Calculated properties

| compound | case | functional | remark | result |
|---|---|---|---|---|
| Ga0.75Sc0.25N (wurtzite), Al content 16.7% of cation sites | stress-free, one quasi-random Ga28Sc12Al8N48 cell, uniform polarization reversal through the layered hexagonal structure | DFT (r2SCAN) | not checked against measurements | transition-state energy for polarization switching, relative to the initial polar state 248.1 meV per formula unit; energy of the polarization-reversed state with respect to the starting state, for a fixed dopant arrangement 1.1 meV per formula unit |
| HfO2:Bi (Pca2₁, 6.25% cation-site substitution, 1.56% of O sites vacant for charge balance) | stress-free, one quasi-random Hf30Bi2O63 cell, uniform polarization reversal with the polar and spacer layers swapping roles | DFT (r2SCAN) | not checked against measurements | transition-state energy for polarization switching, relative to the initial polar state 61.1 meV per formula unit; energy of the polarization-reversed state with respect to the starting state, for a fixed dopant arrangement 26.1 meV per formula unit; spontaneous polarization Ps (half the switched charge along c) 46.4 μC/cm² |
| polar orthorhombic (Pca21) HfO2 with Ti on 9.38% of the cation sites | stress-free, one quasi-random Hf29Ti3O64 cell, uniform polarization reversal with the polar and spacer layers swapping roles | DFT (r2SCAN) | not checked against measurements | transition-state energy for polarization switching, relative to the initial polar state 33.1 meV per formula unit; energy of the polarization-reversed state with respect to the starting state, for a fixed dopant arrangement 0.1 meV per formula unit; spontaneous polarization Ps (half the switched charge along c) 48.2 μC/cm² |
| AlN (wurtzite), Er content 50% of cation sites | stress-free, one quasi-random Al24Er24N48 cell, uniform polarization reversal through the layered hexagonal structure | r2SCAN+rVV10 | not checked against measurements | transition-state energy for polarization switching, relative to the initial polar state 138.1 meV per formula unit; energy of the polarization-reversed state with respect to the starting state, for a fixed dopant arrangement 9.6 meV per formula unit; spontaneous polarization Ps (half the switched charge along c) 87.0 μC/cm² |